HfZrO4 (space group Pc), Mg on Hf's site next to a vacancy of O, polar orthorhombic phase, Hf and Zr in alternate (001) planes, charge +1, spin 1/2, on the O site with 2 Hf and 1 Zr at a mean 2.11 Å, about C1 symmetry, nucleus: O with 2 Zr at 2.03 to 2.29 Å and 1 Hf at 2.11 Å, 2.55 Å from the atom with the most spin by HSE06 (remark: this charge is never the stable one) => l = 1 component of the spin population in the atom's PAW sphere 0.084 electrons
hydroxyl-covered anatase TiO2(001) with a terminal OH density of 4.7 × 10¹⁴ cm⁻², O atom (in CH3O3S; bonded to S, and to Ti of the surface; one of 2 alike) of reacted MeSO3H (split into CH3O3S (on Ti) and H (on O)), surface coverage 0.78 nm⁻² by PBEsol ΔSCF on r2SCAN+rVV10 geometries (remark: not checked against measurements; the real surface's full reconstruction is left out; other products may be lower) => O 1s binding energy shift relative to O bonded to S in gas-phase methanesulfonic acid -0.85 eV